Simulation summary

When the Ti-H pair (Ti on Al's site and interstitial H) in cubic Al [Fm-3m, #225] (supercell size: 108 sites) is calculated with DFT (r2SCAN) (remark: not checked against measurements), the binding energy (of the most stable configuration found, positive if they attract) is 0.328 eV. When a Si atom (in SiH; bonded to H, and to 4 Mo of the surface) of reacted SiH2 (split into SiH (on Mo) and H (on Mo)) on bare Mo(110) (coverage 0.89 per nm²) is calculated with PBEsol ΔSCF on r2SCAN+rVV10 geometries (remark: not checked against measurements; other products may be lower), the core-level Si 2p3/2 binding-energy shift (relative to Si bonded to 2 H in gaseous SiH2, after adding the adsorbate-free surface's work function) is -4.82 eV.